formula  symmetry  case  method  remark  substitution energy [eV]
orthorhombic La2CoO4  Cmce  N substituting for O (6-fold site), 1 in 16  GGA-PBEsol  -  2.7
MoSi2-type Cr2Al  -  tungsten at the chromium position, 1/18 substitution  HSE  -  -0.4
plumbic oxide  Pnma, No. 62  manganese at the lead position, 1/8 substitution  DFT-LDA  doubtful: it includes the strain energy of another functional's geometry  -0.8
magnesium carbodiimide  P63/mmc, No. 194  gold at the magnesium position, 1/18 substitution  optB86b-vdW  doubtful: it includes the strain energy of another functional's geometry  6.2